NaPrGeS4 in P21/m was studied in DFT (r2SCAN), where its nearest-neighbour Ge–S distance equals 2.17 Å, its nearest-neighbour Pr–S distance equals 2.85 Å and its nearest-neighbour Na–S distance equals 2.91 Å.
Within DFT (r2SCAN), VCr3 in P4/mmm is found to have a shortest Cr–Cr distance of 2.56 Å and a nearest-neighbour V–Cr distance of 2.56 Å.